Calculated properties

* decomposition of surface-bound RuCl2(CO)3 to surface-bound RuCl(CO)3 and Cl on Ru(0001) with 7.9 coadsorbed CO per nm², surface cell area 1.02 nm²: harmonic transition-state theory on RPBE//rev-vdW-DF2 (remark: may be too fast, as any rise to the separated fragments isn't counted) log₁₀ of the reaction probability per gas-surface collision at 300 °C, without blocking by the layer -21.3
* SiH2I2* dissociation to SiH2I* + I* on the (111) face of Si-terminated CoSi2 carrying 1.8 PF3 per nm², surface cell area 1.12 nm²: harmonic transition-state theory on r²SCAN+rVV10//rev-vdW-DF2 (remark: the same calculation in rev-vdW-DF2 missed its lab check on clean surfaces' barriers; any barrier to entering the layer is left out) log₁₀ of the reaction probability per gas-surface collision at 300 °C, without blocking by the layer -4.2
* dissociation of adsorbed H2O2 into 2 adsorbed OH on Ir(111) with 2.9 preadsorbed CH2CHCH2 per nm², surface cell area 1.03 nm²: harmonic transition-state theory on RPBE//rev-vdW-DF2 (remark: any barrier to entering the layer is left out) log₁₀ of the reaction probability per gas-surface collision at 300 °C, without blocking by the layer -7.0
* the reaction HCl* → Cl* + H* on Ni-terminated δ-Ni2Si(100) (axes b < a < c) precovered with 2.9 PF3 per nm², 1.05 nm² cell: harmonic transition-state theory on rev-vdW-DF2 (remark: this method missed its lab check on clean surfaces' barriers; any barrier to entering the layer is left out) log₁₀ of the reaction probability per gas-surface collision at 300 °C, without blocking by the layer 0.0
* reaction Mo(CH2CHCH2)Cp(CO)2* → Mo(CH2CHCH2)Cp(CO)* + CO* on Mo(321) precovered with 6.6 CO per nm², surface cell area 1.67 nm²: harmonic transition-state theory on RPBE//rev-vdW-DF2 (remark: the saddle has no imaginary mode on a rigid slab; any barrier to entering the layer is left out; the saddle is mainly another motion than the bond's breaking; may be too fast, as any rise to the separated fragments isn't counted) log₁₀ of the reaction probability per gas-surface collision at 300 °C, without blocking by the layer -3.7
* the reaction SiHCl3* → SiCl3* + H* on Co/Si-terminated CoSi(100) precovered with 1.3 iPr-amd per nm², 1.56 nm² cell, iPr-amd: N,N'-diisopropylacetamidinate: harmonic transition-state theory on RPBE//rev-vdW-DF2 (remark: any barrier to entering the layer is left out; may be too fast, as any rise to the separated fragments isn't counted) log₁₀ of the reaction probability per gas-surface collision at 300 °C, without blocking by the layer -17.4
* reaction H2O* → OH* + H* on Si-terminated PtSi(011) (axes b < a < c) precovered with 7.6 O per nm², surface cell area 1.58 nm²: harmonic transition-state theory on r²SCAN+rVV10//rev-vdW-DF2 (remark: the same calculation in rev-vdW-DF2 missed its lab check on clean surfaces' barriers; the layer has a lower arrangement that the search missed; the surface itself rearranges; counts from the reactant's rearranged layer; may include a further rebuilding of the surface; any barrier to entering the layer is left out; may be too fast, as any rise to the separated fragments isn't counted) log₁₀ of the reaction probability per gas-surface collision at 300 °C, without blocking by the layer -0.1
* SiH3CH3(ads) → SiH2CH3(ads) + H(ads) on TaSi2(10-12) (Si termination, F precoverage 15.7 nm⁻²), surface cell area 1.53 nm²: harmonic transition-state theory on r²SCAN+rVV10//rev-vdW-DF2 (remark: the same calculation in rev-vdW-DF2 missed its lab check on clean surfaces' barriers; the layer has a lower arrangement that the search missed; the surface itself rearranges; counts from the reactant's rearranged layer; the search may have missed a lower arrangement of the layer; may include a further rebuilding of the surface; any barrier to entering the layer is left out) log₁₀ of the reaction probability per gas-surface collision at 300 °C, without blocking by the layer -4.0
* RuCl2(CO)3* → RuCl(CO)3* + Cl* over RuSi(110) in the CsCl structure type, Ru/Si-terminated, carrying 16.5 Ru/nm², surface cell area 0.97 nm²: harmonic transition-state theory on rev-vdW-DF2 (remark: this method missed its lab check on clean surfaces' barriers; the program warned about an electronic state; no saddle, as the path falls straight to the products; may be too fast, as any rise to the separated fragments isn't counted; further bonds break past the saddle) log10 of the reaction probability per gas-surface collision at 300 °C 0.0
* reaction Mo((CH3)3CN)2(N(CH3)2)2* → Mo((CH3)3CN)2(N(CH3)2)* + N(CH3)2* on Si-terminated tetragonal MoSi2(112) precovered with 3.6 I per nm², surface cell area 1.65 nm²: harmonic transition-state theory on rev-vdW-DF2 (remark: this method missed its lab check on clean surfaces' barriers; any barrier to entering the layer is left out; no saddle was found on the path; may be too fast, as any rise to the separated fragments isn't counted) log₁₀ of the reaction probability per gas-surface collision at 300 °C, without blocking by the layer 0.0
* reaction Rh(EtCp)(cod)* → Rh(EtCp)* + cod* on Rh(111) precovered with 5.7 CO per nm², 1.57 nm² cell, cod: 1,5-cyclooctadiene: harmonic transition-state theory on rev-vdW-DF2 (remark: this method missed its lab check on clean surfaces' barriers; the barrier may be too high, as the path starts above the reactants' lowest state; any barrier to entering the layer is left out; DFT didn't follow the whole path; may be too fast, as any rise to the separated fragments isn't counted) log₁₀ of the reaction probability per gas-surface collision at 300 °C, without blocking by the layer -0.2
* MoI4(ads) → MoI3(ads) + I(ads) on Mo3Si(110) (Si termination, Cl precoverage 7.4 nm⁻²), surface cell area 1.35 nm²: harmonic transition-state theory on r²SCAN+rVV10//rev-vdW-DF2 (remark: the same calculation in rev-vdW-DF2 missed its lab check on clean surfaces' barriers; the layer rearranges into a higher form than its reference, and a lower one may exist; any barrier to entering the layer is left out; may be too fast, as any rise to the separated fragments isn't counted) log₁₀ of the reaction probability per gas-surface collision at 300 °C, without blocking by the layer -0.1
* the reaction Ni(CH2CHCH2)(Cp)* → Ni(CH2CCH2)(Cp)* + H* on Si-terminated NiSi2(111) precovered with 5.2 CH2CHCH2 per nm², 1.15 nm² cell: harmonic transition-state theory on RPBE//rev-vdW-DF2 (remark: the layer has a lower arrangement that the search missed; the surface itself rearranges; counts from the reactant's rearranged layer; the top may be too high, as its layer is in a higher form than the reactant's; the search may have missed a lower arrangement of the layer; may be too fast, as any rise to the separated fragments isn't counted) log₁₀ of the reaction probability per gas-surface collision at 300 °C, without blocking by the layer -39.4
* SiH2Cl2* dissociation to SiH2Cl* + Cl* over I-precovered (5.9 nm⁻²), Si-terminated C54-TiSi2(111), surface cell area 1.36 nm²: harmonic transition-state theory on RPBE//rev-vdW-DF2 (remark: the layer has a lower arrangement that the search missed; the surface itself rearranges; counts from the reactant's rearranged layer; the saddle is mainly another motion than the bond's breaking) log₁₀ of the reaction probability per gas-surface collision at 300 °C, without blocking by the layer -23.7
* the reaction Al(CH3)2Cl* → Al(CH3)2* + Cl* on Al/Rh-terminated RhAl(110) precovered with 5.9 Cl per nm², 1.01 nm² cell: harmonic transition-state theory on r²SCAN+rVV10//rev-vdW-DF2 (remark: the same calculation in rev-vdW-DF2 missed its lab check on clean surfaces' barriers; only an estimate, as no saddle converged; may be too fast, as any rise to the separated fragments isn't counted) log₁₀ of the reaction probability per gas-surface collision at 300 °C, without blocking by the layer -3.1
* the reaction Ni(acac)2* → Ni(acac)* + acac* on Al/Ni-terminated NiAl(110) precovered with 21.9 Ni per nm², 1.64 nm² cell, acac: acetylacetonate: harmonic transition-state theory on rev-vdW-DF2 (remark: this method missed its lab check on clean surfaces' barriers; only an estimate, as no saddle converged; may be too fast, as any rise to the separated fragments isn't counted) log10 of the reaction probability per gas-surface collision at 300 °C 0.0
* reaction Cu(hfac)(cod)* → Cu(CF3C(O)CC(CF3)O)(cod)* + H* on Al-terminated θ-CuAl2(001) precovered with 21.9 Cu per nm², 1.83 nm² cell, cod: 1,5-cyclooctadiene, hfac: hexafluoroacetylacetonate: harmonic transition-state theory on RPBE//rev-vdW-DF2 (remark: the barrier may be far too high, as the path may not begin at the reactant's lowest pose; counts from the reactant's rearranged layer; the top may be too high, as its layer is in a higher form than the reactant's; the layer is metastable; may be too fast, as any rise to the separated fragments isn't counted) log10 of the reaction probability per gas-surface collision at 300 °C -17.6